Simulation summary

Crystal, Symmetry, System, Functional, Electronic density of states near the Fermi level (within about 0.4 eV) [states/eV per atom]
Al8 Ca1 Mg3, #156, "neutral vacancy on the aluminum sublattice (VAl) (site 4 of 4), 36 atoms/cell", SCAN+rVV10, 0.429